Simulation summary

HSE06 run on Tl2Cu2CrSe4 (space group C2/m) finished: calculated band gap = 0.00 eV
HSE06 run on trigonal KCdIrCl6 (space group P312, No. 149) finished: calculated band gap = 3.77 eV
HSE06 run on rhombohedral Li4Ho3YS8 (space group R-3m, No. 166) (remark: 4f levels left out) finished: calculated band gap = 2.88 eV
r2SCAN run on orthorhombic FeIrB (space group Fdd2, No. 43) finished: calculated band gap = 0.00 eV
GW (G0W0 from r²SCAN) run on orthorhombic BaP10 (space group Cmc21, No. 36) finished: calculated band gap = 2.05 eV
r2SCAN run on orthorhombic Ca6Ag2Zn (space group Fmmm, No. 69) finished: calculated band gap = 0.00 eV
HSE06 run on monoclinic PtBrCl3 (space group Cc, No. 9) finished: calculated band gap = 2.17 eV
r2SCAN run on La2Pt6SiSb (space group Pmmn) finished: calculated band gap = 0.00 eV